According to r²SCAN, S at the Σ7 (111) twist grain boundary in fcc Cu (one solute atom per 1.16 nm²) (remark: not checked against measurements) has a solute segregation energy at the as-cleaved fracture surface, no redistribution to more stable sites, relative to a substitutional site in bulk Cu (negative means attraction to the surface) of -1.53 eV.